{"formula": "SrIrCuSi2", "sg": "I-4m2, no. 119", "xc": "r2SCAN", "average Sr Bader charge [e]": 1.37, "average Ir Bader charge [e]": -1.71, "average Cu Bader charge [e]": -0.11, "average Si Bader charge [e]": 0.23}
{"formula": "BaPdAuGa2", "sg": "P4/nmm, no. 129", "xc": "r2SCAN", "average Ba Bader charge [e]": 1.30, "average Pd Bader charge [e]": -0.72, "average Au Bader charge [e]": -1.14, "average Ga Bader charge [e]": 0.28}
{"formula": "BaPd3P2", "sg": "C2/m, no. 12", "xc": "r2SCAN", "average Ba Bader charge [e]": 1.32, "average Pd Bader charge [e]": -0.15, "average P Bader charge [e]": -0.43}
{"formula": "CsSn4O8", "sg": "I4/m", "xc": "r2SCAN", "average Cs Bader charge [e]": 0.87, "average Sn Bader charge [e]": 2.41, "average O Bader charge [e]": -1.31}